Calculated properties

## single Zr atom on freestanding graphene with a four-atom vacancy (one C atom and its three neighbours missing), adatom at its adsorption site, supercell with 68 sheet atoms
r2SCAN+rVV10 results
E_vac − EF on the atom's side: 4.20 eV

## an adlayer of (CH3)3CN on N-terminated ε-TaN(10-11), 1.96 nm² cell
rev-vdW-DF2 results
Φ at 3.6 adsorbates per nm²: 3.35 eV
Δq_Bader per adsorbate (mean, negative for electron gain) at 3.6 nm⁻²: -0.97 e